{"formula": "amorphous HfO2 with 6.7 OH/nm²", "case": "reaction [C6H6N]* + GaCl3 → Cl* + [C6H6N]GaCl2 at a full inhibitor layer of aniline (bound by aniline + OH* → C6H6N* + H2O; 4.2 per nm²), surface cell area 1.19 nm², p = 10 Pa", "xc": "transition-state theory on optB88-vdW//r2SCAN+rVV10", "remark": "not checked against measurements; in the adsorbed product the ligand only bridges to the surface; one patch of a glass that a learned potential made; with estimated vibrations", "activation energy from the local Arrhenius slope for gaseous product desorption at 250 °C [eV]": 1.14, "log10(k_des/s⁻¹) of the gaseous product at 250 °C": 8.7}